Compound; Space group; System; Method; Remark; Formation enthalpy [eV per atom]; measured
ordered Sc0.5Ga0.5N; C2/m, monoclinic; -; PET-OMAD-S (machine-learned potential); -; -1.1; -
Sb2GaP3; P-6m2, hexagonal; -; PBE; -; 0.2; -
FeRuTi2O6; R3, rhombohedral; -; PBE; -; -2.1; -
Ga2YSc3N6; Cm, monoclinic; -; PBEsol; -; -1.3; -
CdSnO2; I4mm; -; PBE+D3(BJ); -; -1.1; -
TiZrPbCaO6; Pmm2, orthorhombic; -; PBE; doubtful: it includes the strain energy of another functional's geometry; -2.8; -
Al3Ga2ScN6; Cm, monoclinic; -; PET-MAD-S 1.6 (machine-learned potential); -; -1.3; -
trigonal strontium digermanide; -; -; TPSS; doubtful: it includes the strain energy of another functional's geometry; -0.5; -
SnGeSi10; Cm, monoclinic; -; PBEsol; -; 0.1; -
CdAu2Eu2; P4/mbm, tetragonal; -; PBE+U; -; -0.7; -
wurtzite silicon carbide; -; from an initial WZ structure; SevenNet-l3i5+D3(BJ) (machine-learned potential); -; -0.3; SiC (3C, F-43m): formation enthalpy -62.7 kJ/mol (298 K)
HgMg5STe5; Cm, monoclinic; -; PBEsol; -; -0.8; -